DFT results

r2SCAN meta-GGA run on V2NiRh [P4/mmm] finished: average Bader volume per V atom = 10.0 Å^3, average Bader volume per Ni atom = 12.8 Å^3, average Bader volume per Rh atom = 17.1 Å^3
r2SCAN+rVV10 run on Tl4UTe5 [I4/m] finished: average QTAIM charge of Tl = 0.44 e, average QTAIM charge of U = 1.75 e, average QTAIM charge of Te = -0.70 e